Computed values

| Crystal | Space group | Method | Result |
|---|---|---|---|
| CuAu-ordered GaAlAs2 | - | GFN1-xTB (tight binding) | Γ-point frequency of the computational cell's topmost phonon branch 328.4 cm-1 |
| SnGeS3Se | P1 | DFT-PBEsol | Γ-point frequency of the computational cell's topmost phonon branch 389.4 cm-1; mixing energy relative to Sn2S3Se and Ge2S3Se in the C2 structure -3.941 meV atom⁻¹ |